Simulation summary

DFT (PBE) gives rhombohedral HfSSe (R3m, No. 160) a harmonic mean of the directional hole effective masses of 0.335 m_0.